First-principles data

amorphous-phase InGaZnO4, O atom (bonded to 2 In and 1 Zn; 3.76 Å from the defect) at an O vacancy (charge +2; the missing O was bonded to 1 In, 1 Ga and 1 Zn; nearest metals Zn at 2.3 Å, In at 2.6 Å, Ga at 2.7 Å, Zn at 3.2 Å and In at 3.4 Å) by HSE06 on r²SCAN geometries (remark: such values missed their lab check; a learned potential made the glass) -> NQCC C_Q for ¹⁷O 5.75 MHz